First-principles data

## MgAg6Cd (Pmm2), (201) surface
DFT (r2SCAN) results
surface energy σ: 0.92 J m⁻²

## YCuSb2 (P4/nmm), (001) surface
DFT (r2SCAN) results
surface energy σ: 0.69 J m⁻²

## Cu2CdSnS4 (Pmn21), (010) surface
r2SCAN+rVV10 results
surface energy σ: 0.37 J m⁻²

## NP-LaPdSn, (101) surface
DFT (r2SCAN) results
surface energy σ: 0.81 J m⁻²

## Sm2CdSb4 (P-4m2), (110) surface
DFT (r2SCAN) results
surface energy σ: 0.69 J m⁻²

## Ge3AsP2 (C2/m), (20-1) surface
r2SCAN+rVV10 results
surface energy σ: 0.16 J m⁻²

## BaCu2O2 (I4_1/amd), (103) surface
r2SCAN+rVV10 results
surface energy σ: 0.89 J m⁻²

## TcNi7 (Fm-3m), (111) surface
DFT (r2SCAN) results
surface energy σ: 2.13 J m⁻²

## Hf2Sb3Te (Pnnm), (100) surface
r2SCAN+rVV10 results
surface energy σ: 0.84 J m⁻²

## Ag2CdSnSe3S (Cm), (001) surface
r2SCAN+rVV10 results
remark: may be polar
surface energy σ: 0.88 J m⁻²

## Cs2PtC2 (P-3m1), (11-20) surface
DFT (r2SCAN) results
surface energy σ: 0.33 J m⁻²

## MgIn2Te4 (magnesium indium telluride) (I-4), (101) surface
DFT (r2SCAN) results
surface energy σ: 0.37 J m⁻²

## Cu2SiTe2Se (Cmc2_1), (110) surface
DFT (r2SCAN) results
surface energy σ: 0.28 J m⁻²

## CeRh2Si (Cmcm), (010) surface
DFT (r2SCAN) results
surface energy σ: 1.30 J m⁻²

## NaAu4In2 (I4/mmm), (103) surface
DFT (r2SCAN) results
surface energy σ: 0.49 J m⁻²

## Ca3ZnAl (Cmcm), (102) surface
r2SCAN+rVV10 results
surface energy σ: 0.72 J m⁻²

## BaCuO2(O2) (P-1), (011) surface
r2SCAN+U results
surface energy σ: 0.35 J m⁻²

## DyIr2Si2 (P4/nmm), (112) surface
DFT (r2SCAN) results
surface energy σ: 1.76 J m⁻²

## Ag2HgSiS4 (Pmn2_1), (110) surface
r2SCAN+rVV10 results
surface energy σ: 0.31 J m⁻²

## AgMnInTe3 (I-42d), (101) surface
DFT (r2SCAN) results
surface energy σ: 0.47 J m⁻²

## Sc5SbTe4 (I4/m), (310) surface
DFT (r2SCAN) results
surface energy σ: 0.45 J m⁻²

## Bi3GeS6 (Cmc2_1), (130) surface
r2SCAN+rVV10 results
remark: perhaps lowered by a distortion
surface energy σ: 0.26 J m⁻²

## Ca3Ni4Si4 (Immm), (103) surface, spin-unpolarized
DFT-PBEsol results
surface energy σ: 1.24 J m⁻²

## K2MgGeTe4 (I-42m), (301) surface
r2SCAN+rVV10 results
surface energy σ: 0.41 J m⁻²